When hexagonal RbCu₂Si (space group #194) is calculated with DFT (r2SCAN), the volume is 22.9 Å^3/atom.